Computed values

a-InGaZnO (In:Ga:Zn = 1:4:1), Ga atom (bonded to 4 O; 2.88 Å from the defect) at an O vacancy (charge +2; the missing O was bonded to 2 Ga and 1 Zn; nearest metals Ga at 2.2 Å, Zn at 2.5 Å, Ga at 2.9 Å, Ga at 3.0 Å and Ga at 3.2 Å)
functional: LAK on r2SCAN geometries
remark: such values missed their lab check; a learned potential made the glass; includes a lasting rearrangement of the glass
⁷¹Ga quadrupole coupling C_Q (eQV_zz/h): -27.5 MHz

amorphous In-Ga oxide (In:Ga = 1:5), Ga atom (bonded to 4 O at 1.79 to 1.93 Å), defect-free, quenched sample 5
functional: HSE06 on r2SCAN geometries
remark: such values missed their lab check; a learned potential made the glass
⁷¹Ga quadrupole coupling C_Q (eQV_zz/h): -28.4 MHz

amorphous ternary oxide containing gallium and zinc in a mole ratio of 1 to 5, Ga atom (bonded to 4 O at 1.83 to 1.89 Å), melt-quench model no. 3, without defects
functional: HSE06 on r2SCAN geometries
remark: such values missed their lab check; a learned potential made the glass
⁷¹Ga quadrupole coupling C_Q (eQV_zz/h): -13.3 MHz

a-InGaZnO (In:Ga:Zn = 2:1:2), Ga atom (bonded to 4 O; 3.21 Å from the defect) at an O vacancy holding one H (charge +1; as H on metal; the missing O was bonded to 1 In, 1 Ga and 1 Zn; nearest metals Ga at 1.7 Å, In at 2.3 Å, Zn at 2.4 Å, In at 3.3 Å and Zn at 3.3 Å)
functional: LAK on r2SCAN geometries
remark: such values missed their lab check; a learned potential made the glass
⁷¹Ga quadrupole coupling C_Q (eQV_zz/h): -14.8 MHz

amorphous ternary oxide containing indium and gallium in a mole ratio of 1 to 2, Ga atom (bonded to 4 O; to 5 O without the defect; 3.05 Å from the defect) at interstitial H (charge -1; as a hydroxyl; nearest metals In at 2.5 Å, In at 2.5 Å, In at 2.5 Å, Ga at 2.9 Å and Ga at 3.1 Å)
functional: r2SCAN
remark: such values missed their lab check; a learned potential made the glass; metals trap two of the electrons, and in HSE06 such forms are almost never as stable as charge +1; includes a lasting rearrangement of the glass
⁷¹Ga quadrupole coupling C_Q (eQV_zz/h): 19.5 MHz
asymmetry ηQ of the quadrupole coupling tensor: 0.44

amorphous ternary oxide containing gallium and zinc in a mole ratio of 5 to 1, Ga atom (bonded to 4 O and 1 H; to 4 O without the defect; 2.08 Å from the defect) at an O vacancy holding one H (charge -1; as H on metal; the missing O was bonded to 2 Ga and 2 Zn; nearest metals Zn at 1.6 Å, Ga at 1.8 Å, Ga at 2.1 Å, Zn at 2.2 Å and Ga at 3.2 Å)
functional: r2SCAN
remark: such values missed their lab check; a learned potential made the glass; metals trap two of the electrons
⁷¹Ga quadrupole coupling C_Q (eQV_zz/h): 14.7 MHz
asymmetry ηQ of the quadrupole coupling tensor: 0.64

a-InGaZnO (In:Ga:Zn = 3:1:1), Ga atom (bonded to 4 O; 3.82 Å from the defect) (the higher in coupling of 2 such) at interstitial H (charge -1; as a hydroxyl; nearest metals Ga at 2.6 Å, Ga at 2.7 Å, In at 2.7 Å, In at 2.8 Å and In at 3.2 Å)
functional: HSE06 on r2SCAN geometries
remark: such values missed their lab check; a learned potential made the glass; metals trap two of the electrons, and in HSE06 such forms are almost never as stable as charge +1
⁷¹Ga quadrupole coupling C_Q (eQV_zz/h): 7.9 MHz

a-InGaZnO (In:Ga:Zn = 2:3:1), Ga atom (bonded to 4 O at 1.84 to 1.92 Å) (the higher in coupling of 2 such), melt-quench model no. 6, without defects
functional: r2SCAN
remark: such values missed their lab check; a learned potential made the glass
⁷¹Ga quadrupole coupling C_Q (eQV_zz/h): 22.0 MHz
asymmetry ηQ of the quadrupole coupling tensor: 0.60

am-Ga₂O₃, Ga atom (bonded to 4 O at 1.82 to 1.93 Å), melt-quench model no. 6, without defects
functional: r2SCAN
remark: such values missed their lab check; a learned potential made the glass
⁷¹Ga quadrupole coupling C_Q (eQV_zz/h): -19.6 MHz
asymmetry ηQ of the quadrupole coupling tensor: 0.58

amorphous ternary oxide containing indium and gallium in a mole ratio of 2 to 1, Ga atom (bonded to 6 O; to 5 O without the defect; 2.60 Å from the defect) at an O vacancy (charge +2; the missing O was bonded to 2 In and 2 Ga; nearest metals In at 1.8 Å, Ga at 2.1 Å, In at 2.2 Å, Ga at 2.6 Å and Ga at 3.4 Å)
functional: LAK on r2SCAN geometries
remark: such values missed their lab check; a learned potential made the glass; includes a lasting rearrangement of the glass
⁷¹Ga quadrupole coupling C_Q (eQV_zz/h): -18.4 MHz

amorphous Ga-Zn oxide (Ga:Zn = 1:1), Ga atom (bonded to 4 O; 3.44 Å from the defect) at an O vacancy (charge 0; the missing O was bonded to 1 Ga and 2 Zn; nearest metals Zn at 1.4 Å, Ga at 1.7 Å, Zn at 1.9 Å, Ga at 3.1 Å and Ga at 3.4 Å)
functional: r2SCAN
remark: such values missed their lab check; a learned potential made the glass
⁷¹Ga quadrupole coupling C_Q (eQV_zz/h): 9.1 MHz
asymmetry ηQ of the quadrupole coupling tensor: 0.24

a-InGaZnO (In:Ga:Zn = 1:2:1), Ga atom (neighbours O at 1.92, 1.93, 1.98 and 2.06 Å; H at 1.66 Å; nearest metal Zn at 2.88 Å; 1.66 Å from the defect) at an O vacancy holding one H (charge +1; as H on metal; the missing O was bonded to 1 In, 1 Ga and 1 Zn; nearest metals Zn at 2.0 Å, Ga at 2.0 Å, In at 2.9 Å, Ga at 3.1 Å and Ga at 3.2 Å)
functional: r2SCAN
remark: such values missed their lab check; a learned potential made the glass
⁷¹Ga quadrupole coupling C_Q (eQV_zz/h): -10.0 MHz
asymmetry ηQ of the quadrupole coupling tensor: 0.39

amorphous ternary oxide containing gallium and zinc in a mole ratio of 2 to 1, Ga atom (bonded to 4 O; 3.53 Å from the defect) at an O vacancy with one H 2.0 Å away (charge -1; as H on metal; the missing O was bonded to 2 Ga and 2 Zn; the metals nearest to the vacant site are Ga at 1.5 Å, Zn at 1.6 Å, Ga at 2.0 Å, Zn at 2.7 Å and Zn at 2.8 Å)
functional: r2SCAN
remark: such values missed their lab check; a learned potential made the glass; metals trap two of the electrons
⁷¹Ga quadrupole coupling C_Q (eQV_zz/h): -22.0 MHz
asymmetry ηQ of the quadrupole coupling tensor: 0.12

amorphous ternary oxide containing gallium and zinc in a mole ratio of 1 to 2, Ga atom (bonded to 4 O; 3.19 Å from the defect) at interstitial H (charge +1; as a hydroxyl; nearest metals Zn at 2.4 Å, Zn at 2.4 Å, Zn at 2.4 Å, Ga at 2.6 Å and Zn at 2.8 Å)
functional: LAK on r2SCAN geometries
remark: such values missed their lab check; a learned potential made the glass; includes a lasting rearrangement of the glass
⁷¹Ga quadrupole coupling C_Q (eQV_zz/h): -19.0 MHz

amorphous ternary oxide containing indium and gallium in a mole ratio of 3 to 1, Ga atom (bonded to 4 O; 3.38 Å from the defect) at interstitial H (charge -1; as H on metal; nearest metals Ga at 1.6 Å, Ga at 2.9 Å, In at 2.9 Å, In at 3.0 Å and Ga at 3.2 Å)
functional: r2SCAN
remark: such values missed their lab check; a learned potential made the glass; usually not the lowest form at this charge
⁷¹Ga quadrupole coupling C_Q (eQV_zz/h): 24.6 MHz
asymmetry ηQ of the quadrupole coupling tensor: 0.28

a-InGaZnO (In:Ga:Zn = 2:1:3), Ga atom (bonded to 4 O; 3.21 Å from the defect) at an O vacancy (charge +2; the missing O was bonded to 1 Ga and 3 Zn; nearest metals Zn at 2.2 Å, Ga at 2.2 Å, Zn at 2.2 Å, Zn at 2.6 Å and Ga at 3.2 Å)
functional: r2SCAN
remark: such values missed their lab check; a learned potential made the glass; includes a lasting rearrangement of the glass; the sign means little, as η is near 1
⁷¹Ga quadrupole coupling C_Q (eQV_zz/h): -8.9 MHz
asymmetry ηQ of the quadrupole coupling tensor: 0.90

amorphous InGaZnO4 of low density (5.53 g/cm³), Ga atom (bonded to 5 O; 2.86 Å from the defect) at interstitial H (charge +1; as a hydroxyl; nearest metals Ga at 2.3 Å, Zn at 2.4 Å, Zn at 2.5 Å, Zn at 2.5 Å and Ga at 2.9 Å)
functional: HSE06 on r2SCAN geometries
remark: such values missed their lab check; a learned potential made the glass
⁷¹Ga quadrupole coupling C_Q (eQV_zz/h): -18.5 MHz

amorphous In-Ga-Zn oxide (In:Ga:Zn = 1:3:2), Ga atom (bonded to 5 O; 2.71 Å from the defect) at interstitial H (charge -1; as a hydroxyl; nearest metals Ga at 2.4 Å, Ga at 2.7 Å, Ga at 2.7 Å, In at 2.7 Å and In at 2.8 Å)
functional: r2SCAN
remark: such values missed their lab check; a learned potential made the glass; metals trap two of the electrons, and in HSE06 such forms are almost never as stable as charge +1
⁷¹Ga quadrupole coupling C_Q (eQV_zz/h): 11.0 MHz
asymmetry ηQ of the quadrupole coupling tensor: 0.45

amorphous In-Ga oxide (In:Ga = 1:1), Ga atom (bonded to 4 O; 3.17 Å from the defect) at an O vacancy (charge +2; the missing O was bonded to 3 Ga; nearest metals Ga at 2.0 Å, Ga at 2.2 Å, Ga at 2.3 Å, Ga at 3.2 Å and In at 3.5 Å)
functional: HSE06 on r2SCAN geometries
remark: such values missed their lab check; a learned potential made the glass; the sign means little, as η is near 1
⁷¹Ga quadrupole coupling C_Q (eQV_zz/h): -10.5 MHz

a-InGaZnO (In:Ga:Zn = 2:1:1), Ga atom (bonded to 4 O; 3.96 Å from the defect) at an O vacancy (charge 0; the missing O was bonded to 1 In and 2 Ga; nearest metals In at 1.6 Å, Ga at 1.7 Å, Ga at 2.2 Å, Zn at 3.4 Å and Zn at 3.5 Å)
functional: LAK on r2SCAN geometries
remark: such values missed their lab check; a learned potential made the glass
⁷¹Ga quadrupole coupling C_Q (eQV_zz/h): -11.9 MHz